{"formula": "Sn2GeSiO8", "sg": "R3m", "xc": "PET-MAD-S 1.6 (machine-learned potential)", "lowest optical phonon frequency at Γ (imaginary shown as negative) [cm⁻¹]": -178.7}
{"formula": "SrPbTi2O6", "sg": "Pmm2", "xc": "SevenNet-0 (machine-learned potential)", "remark": "doubtful: it relaxed to a cell whose proportions differ from the given one's by over 8%", "lowest optical phonon frequency at Γ (imaginary shown as negative) [cm⁻¹]": 70.50}
{"formula": "ordered Sn0.5Si0.5O2", "sg": "Cmmm", "xc": "DFT-PBE", "lowest optical phonon frequency at Γ (imaginary shown as negative) [cm⁻¹]": 141.3}
{"formula": "TaAs", "sg": "P-6m2", "case": "-1.5% biaxial strain in the (0001) plane", "xc": "optB88-vdW", "lowest optical phonon frequency at Γ (imaginary shown as negative) [cm⁻¹]": 233.6}